Calculations on Cl₄Cu₂Zn [P-42m, tetragonal] with HSE06 yield a calculated lowest direct bandgap of 3.093 eV. With r2SCAN+D4, we obtain for CaAgSCl [R-3m] a harmonic average of the effective mass of holes over crystal directions of 1.034 mₑ. Calculations on CsNaCdS2 [I-4m2] with PBEsol yield a low-frequency dielectric constant of 11.8. Calculations on Cl₂GaO₂Tl [C2/c, monoclinic] with r2SCAN+D3(BJ) yield a formation energy of -1.31 eV/atom.